First-principles data

crystal  symmetry  method  remark  enthalpy of formation [eV/atom]
CsHN2MoO9  P21/c  mBEEF  doubtful: it includes the strain energy of another functional's geometry  -1.1
Cs4BeAs2  R-3m  hybrid DFT (HSE06)  -  -0.5